Within PBE0-D3(BJ), the gas-phase reaction V(NEtMe)4 + H2O → V(NEtMe)3(OH) + HNEtMe (remark: not checked against measurements; the barrier from the reactants' complex may be much higher) is found to have an activation enthalpy at 298 K (one step, from separated reactants) of 12.0 kJ/mol and an activation entropy at 298 K and 1 bar (one step, from separated reactants) of -189 J/(mol K).